Computed values

compound, symmetry, case, method, result
Sr2CuF6, Cmce, "(100) surface, ending in half a plane of Cu over 2 F", r2SCAN, "surface relaxation Δz of the outer Cu atoms (relative to the slab center, outward positive) -0.99 Å"
tetragonal Ba2YCu3O6, P4/mmm, "(103) surface, ending in O over O and O", r2SCAN, "surface relaxation Δz of the outer O atoms (relative to the slab center, outward positive) -0.56 Å"
CaYCu4Si4, P4/mmm, "(001) facet, terminated by a half-occupied layer of Ca over Si", r2SCAN, "surface relaxation Δz of the outer Ca atoms (relative to the slab center, outward positive) -0.27 Å"
Cs2H2SiP4O14, P-1, "(10-1) facet, terminated by H (out of HP) over O, Cs, O, P (out of HP) and O", r2SCAN, "surface relaxation Δz of the outer H atoms (relative to the slab center, outward positive) -1.06 Å"
Y2Ni3Si5, Ibam, "(101) facet, terminated by Ni over Si", r2SCAN, "surface relaxation Δz of the outer Ni atoms (relative to the slab center, outward positive) -0.31 Å"
FeNbO4, C2/m, "(010) facet, terminated by FeNbO4 over FeNbO4", r2SCAN+U, "surface relaxation Δz of the outer Nb atoms (relative to the slab center, outward positive) -0.08 Å; surface relaxation Δz of the outer Fe atoms (relative to the slab center, outward positive) -0.07 Å"
PdPt2, I4/mmm, "(001) facet, terminated by a half-occupied layer of Pd over Pt", r2SCAN, "surface relaxation Δz of the outer Pd atoms (relative to the slab center, outward positive) -0.20 Å"
wurtzite CuH, -, "(21-30) facet, terminated by CuH over CuH", r2SCAN, "surface relaxation Δz of the outer Cu atoms (relative to the slab center, outward positive) -0.40 Å; surface relaxation Δz of the outer H atoms (relative to the slab center, outward positive) 0.17 Å"
KB5O7(OH)2·H2O, P21/c, "(100) surface, ending in H over O2H", r2SCAN+rVV10, "surface relaxation Δz of the outer H atoms (relative to the slab center, outward positive) -0.16 Å"
CaBe2As2, P-3m1, "(10-11) facet, terminated by Be over As", r2SCAN, "surface relaxation Δz of the outer Be atoms (relative to the slab center, outward positive) -0.56 Å"
La6P3SeS2, C2/m, "(100) surface, ending in La2PS over La2PSe", r2SCAN+rVV10, "surface relaxation Δz of the outer La atoms (relative to the slab center, outward positive) -0.12 Å; surface relaxation Δz of the outer P atoms (relative to the slab center, outward positive) 0.04 Å; surface relaxation Δz of the outer S atoms (relative to the slab center, outward positive) 0.03 Å"
Sr2FeUO6, P21/c, "(001) facet, terminated by a half-occupied layer of Sr2O2 over 2 O", r2SCAN+U, "surface relaxation Δz of the outer Sr atoms (relative to the slab center, outward positive) -0.30 Å; surface relaxation Δz of the outer O atoms (relative to the slab center, outward positive) -0.08 Å"
BaSr5Te6, C2/m, "(131) facet, terminated by BaSr5Te6 over BaSr5Te6", r2SCAN+rVV10, "surface relaxation Δz of the outer Te atoms (relative to the slab center, outward positive) 0.05 Å; surface relaxation Δz of the outer Sr atoms (relative to the slab center, outward positive) -0.11 Å; surface relaxation Δz of the outer Ba atoms (relative to the slab center, outward positive) 0.04 Å"
BiRhS, P213, "(210) facet, terminated by Rh over Bi2S2", r2SCAN, "surface relaxation Δz of the outer Rh atoms (relative to the slab center, outward positive) -1.30 Å"
CuAsO3, R-3, "(0001) surface, ending in half a plane of As over 3 O", r2SCAN, "surface relaxation Δz of the outer As atoms (relative to the slab center, outward positive) -0.55 Å"
Zr3S, Cmcm, "(001) surface, ending in half a plane of ZrS over Zr", r2SCAN, "surface relaxation Δz of the outer Zr atoms (relative to the slab center, outward positive) -0.46 Å; surface relaxation Δz of the outer S atoms (relative to the slab center, outward positive) -0.17 Å"